an antiparallel WS₂-on-MoS₂ heterobilayer with AbA CbC stacking (stacking notation starts at the bottom, capitals mark anions, common in-plane lattice imposed on the layers) was studied in r²SCAN+rVV10 (remark: not checked against measurements), where its energy of the valence band top at the Gamma point measured from the vacuum level above equals -5.623 eV, its contribution of layer 1 from the bottom to the valence band maximum equals 39 %, its contribution of layer 2 from the bottom to the valence band maximum equals 61 %, its K-valley conduction band edge Ec relative to the vacuum level on the upper side equals -4.362 eV, its contribution of layer 1 from the bottom to the conduction band minimum equals 100 % and its contribution of layer 2 from the bottom to the conduction band minimum equals 0.00 %.
Within rev-vdW-DF2 with spin-orbit coupling, a 4-layer stack of InSe in AbbA BccB CaaC BccB stacking (atomic planes listed from the bottom, A/B/C for anions and a/b/c for cations) (remark: not checked against measurements) is found to have a VBM relative to the vacuum level above (at 0.15 of the way from Γ to K) of -5.601 eV, a contribution of layer 1 from the bottom to the valence band maximum of 16 %, a contribution of layer 2 from the bottom to the valence band maximum of 34 %, a contribution of layer 3 from the bottom to the valence band maximum of 34 %, a contribution of layer 4 from the bottom to the valence band maximum of 16 % and a zone-center conduction-band minimum (CBM) measured from the upper-surface vacuum level of -5.028 eV.
single-layer SnS₂ stacked on single-layer GaSe in the parallel AbbA CaB arrangement (stacking notation starts at the bottom, capitals mark anions, common in-plane lattice imposed on the layers) was studied in HSE06 on r²SCAN+rVV10 geometries (remark: not checked against measurements), where its VBM relative to the vacuum level above (at 0.24 of the way from Γ to K) equals -6.330 eV, its contribution of layer 1 from the bottom to the valence band maximum equals 94 %, its contribution of layer 2 from the bottom to the valence band maximum equals 6 %, its conduction band minimum at M relative to the top vacuum level equals -5.046 eV, its contribution of layer 1 from the bottom to the conduction band minimum equals 1 % and its contribution of layer 2 from the bottom to the conduction band minimum equals 99 %.
Within r²SCAN+rVV10, a 6-layer stack of MoS2 in AbA BcB CaC AbA BcB CaC stacking (sites lettered from the bottom, anions in capitals) (remark: not checked against measurements) is found to have an energy of the valence band top at the Gamma point measured from the vacuum level above of -5.605 eV, a contribution of layer 1 from the bottom to the valence band maximum of 0.00 %, a contribution of layer 2 from the bottom to the valence band maximum of 2 %, a contribution of layer 3 from the bottom to the valence band maximum of 10 %, a contribution of layer 4 from the bottom to the valence band maximum of 30 % and a contribution of layer 5 from the bottom to the valence band maximum of 43 %.
a 4-layer stack of BN in Ab Bc Cb Ac stacking (sites lettered from the bottom, anions in capitals) was studied in rev-vdW-DF2 (remark: not checked against measurements), where its vacuum-aligned VBM (upper-side vacuum) equals -6.038 eV and its conduction-band minimum (CBM) measured from the upper-surface vacuum level equals -1.920 eV.
Within optB86b-vdW, a bilayer of MoSSe (Se-Mo-S from the bottom) on MoSSe (S-Mo-Se from the bottom) in AbA BaB stacking (sites lettered from the bottom, anions in capitals) (remark: not checked against measurements) is found to have a vacuum-aligned VBM (upper-side vacuum) of -6.035 eV and a conduction-band minimum (CBM) measured from the upper-surface vacuum level of -4.765 eV.
Within HSE06 on r²SCAN+rVV10 geometries, a 4-layer stack of WS2 in AbA BcB CbC AcA stacking (sites lettered from the bottom, anions in capitals) (remark: not checked against measurements) is found to have an energy of the valence band top at the Gamma point measured from the vacuum level above of -5.520 eV, a contribution of layer 1 from the bottom to the valence band maximum of 10 %, a contribution of layer 2 from the bottom to the valence band maximum of 40 %, a contribution of layer 3 from the bottom to the valence band maximum of 40 %, a contribution of layer 4 from the bottom to the valence band maximum of 10 % and a K-valley conduction band edge Ec relative to the vacuum level on the upper side of -3.801 eV.
an anti-aligned PtS₂ bilayer in the AbC AcB registry (strain: -2% biaxial, stacking order: bottom → top, anions: uppercase) was studied in HSE06 on r²SCAN+rVV10 geometries (remark: not checked against measurements), where its VBM relative to the vacuum level above (at 0.26 of the way from Γ to K) equals -6.480 eV, its contribution of layer 1 from the bottom to the valence band maximum equals 54 %, its contribution of layer 2 from the bottom to the valence band maximum equals 46 %, its CBM energy at 0.71 of the distance from Γ to K, referenced to the top-surface vacuum level equals -4.417 eV, its contribution of layer 1 from the bottom to the conduction band minimum equals 29 % and its contribution of layer 2 from the bottom to the conduction band minimum equals 71 %.